Formula  Space group  System  Method  Result
CVMo  P3m1, no. 156  1 + 1 superlattice  v2-sregTM  density of states within about 0.4 eV of the Fermi energy 0.495 states/eV per atom
Ce$_{3}$CaSe$_{2}$S$_{2}$  Pmm2, no. 25  2 + 2 superlattice  PET-OMat-S (machine-learned potential)  enthalpy of formation -1.92 eV atom⁻¹